{"compound": "amorphous SiO2 with 4.1 OH per nm²", "system": "HfCl4 adsorbed on a full inhibitor layer of 1,2,4-triazole (bound by triazole + OH* → C2H2N3* + H2O; 3.4 per nm²), 1.45 nm² cell", "method": "optB88-vdW//r²SCAN+rVV10", "remark": "not checked against measurements; one patch of a glass that a learned potential made; the slab has a lower form", "molecular adsorption energy (negative if bound) [eV]": -1.55}